Formula, Symmetry, Case, Theory, γ_surf [J/m²]
ScNb5C6, P-3m1, (01-14) surface, r2SCAN, 1.54
InSb3O6(001) surface, P21, -, r2SCAN+rVV10, 0.34
Li3AgTa2Nb2O12(100) surface, Pn-3, -, r2SCAN, 1.05
BaSr5O6(131) surface, C2/m, -, r2SCAN, 0.56